[DFT-r2SCAN] Mn5Ge2Si [Cmcm]: magnetization M = 1.84 μB per atom
[r²SCAN+rVV10] CsAuSnS3 [C2/m], (1 1 0)-oriented surface: VBM depth below vacuum = 5.33 eV
[the study of a defect (r²SCAN, against HSE06's band edges)] ZnIn4P4S [R3m], F interstitial: defect formation energy for a midgap Fermi level, minimized over the allowed atomic chemical potentials = 0.25 eV, interstitial formation energy at mid-gap (elemental reference) = -3.24 eV
[DFT-r2SCAN] CuMg2GaSe4 [I-42m], (1 1 0)-oriented surface: E_surf = 0.47 J/m²
[r²SCAN+U] double perovskite Ba2MnMoO6 [Fm-3m]: surface oxygen vacancy formation energy = 2.95 eV
[DFT-r2SCAN] Bi8MnAl7(BO3)16 [C2]: density = 4.47 g cm⁻³, decomposition energy (negative if stable) = 37 meV per atom, cohesion energy = 5.93 eV atom⁻¹
[DFT-r2SCAN] Ag2MgSnS4 [P-42m]: lowest E_f (antisite pair) = 0.27 eV
[r²SCAN+U+rVV10] MnCrO3(SeO3) [P21]: V/N = 12.6 Å³ per atom
[r²SCAN+rVV10] Zr3Tc2In [P-3m1]: area-weighted mean surface energy from the Wulff construction = 2.21 J/m², proportion of the equilibrium particle surface occupied by the dominant facet type = 23 %, equilibrium morphology flatness = 1.017, Wulff shape elongation = 1, sphericity of the Wulff shape = 0.97, energy of formation for a particle 5 nanometres in size = -0.092 eV atom⁻¹
[DFT-r2SCAN] SrIrP [P213], (5 2 0)-oriented surface: work function φ = 3.25 eV
[GW (G0W0 from r²SCAN)] Cs2Li2P2Se6 [C2/m], start: r²SCAN: computed energy band gap = 3.39 eV
[the study of adsorption in HSE06 (starting from r²SCAN's structures)] CaNi4B4 [P42/n], (100) surface: HSE06 ΔE_ads(H) = -0.56 eV
[r²SCAN+rVV10] wadeite-type K2TiSi3O9, (10-10)-oriented surface: electron affinity (semilocal DFT) = 2.93 eV, ionization potential (semilocal DFT) = 6.82 eV
[DFT-r2SCAN] K2SiN2 [Ibam]: computed energy band gap = 2.56 eV
[DFT-HSE06] La3InN [Cmcm]: computed energy band gap = 0.00 eV
[DFT-r2SCAN] A15 Ta3Sb, (1 0 0)-oriented surface: work function φ = 3.85 eV